Simulation summary

Task: estimate the r2SCAN result for cubic Tb3Se4 [I-43d, cubic].
Answer: electric field gradient (EFG) Vzz at selenium nuclei 3.30 ×10²¹ V/m² and Se quadrupolar asymmetry parameter ηQ 0.00

Task: estimate the r2SCAN+rVV10 result for rhombohedral Sc3In3TiSe8 [R-3m, rhombohedral].
Answer: compression modulus 40 GPa

Task: estimate the r2SCAN result for MnSn2S4 [Cmmm].
Answer: average volume of manganese atoms by Bader partitioning 11.2 Å³, average volume of tin atoms by Bader partitioning 18.1 Å³ and average volume of sulfur atoms by Bader partitioning 27.4 Å³

Q: What does r2SCAN give for tetragonal MnNiIr6 [P4/mmm, tetragonal]?
A: The average imaginary part of the interband relative permittivity (800–2500 nm) is 79.

Task: estimate the r2SCAN result for orthorhombic W3CrB2 [Fmm2, orthorhombic].
Answer: L* value 78, a* value 1, CIELAB b* 1 and CIE 1976 a,b chroma 2

Task: estimate the r2SCAN+rVV10 result for Ba2SnTe2Se2 [P21/m].
Answer: single-crystal elastic constant C44 16.4 GPa, single-crystal elastic constant C55 20.2 GPa, single-crystal elastic constant C66 9.2 GPa, single-crystal elastic constant C15 -8.3 GPa, single-crystal elastic constant C25 1.0 GPa and single-crystal elastic constant C35 9.2 GPa

Task: estimate the r2SCAN+rVV10 result for monoclinic Tl4PaSe4 [C2/m, monoclinic].
Answer: average volume of thallium atoms by Bader partitioning 31.4 Å³, average volume of protactinium atoms by Bader partitioning 21.7 Å³ and average volume of selenium atoms by Bader partitioning 32.0 Å³

Task: estimate the r2SCAN result for La8NiIr5 [I-4].
Answer: density of electronic states at εF 0.52 per eV per atom

Task: estimate the r2SCAN+U result for monoclinic CoSnF4 [C2, monoclinic].
Answer: per-atom electron population of the occupied F(2p) states 5.7 and F 2p-band center vs. VBM (occupied states) -4.31 eV

Q: What does r2SCAN give for Ti2NiPtSn2 [Pm]?
A: The hydrostatic pressure coefficient of the energy gap is 0.1 meV/GPa, the calculated V(dE_g/dV) is -0.02 eV, the calculated rate of change of the minimum vertical gap with the natural logarithm of volume is -0.33 eV and the bulk modulus (K) is 143 GPa.

Task: estimate the r2SCAN result for hexagonal ScZrCd6 [P-6m2, hexagonal].
Answer: ρ × λ (worst axis) 21.9 ×10⁻¹⁶ Ω m²

Task: estimate the r2SCAN+rVV10 result for orthorhombic RbTl2NbO4 [Pmn2_1, orthorhombic].
Answer: average Bader charge of Rb 0.84 e, average Bader charge of Tl 0.69 e, average Bader charge of Nb 2.64 e and average Bader charge of O -1.22 e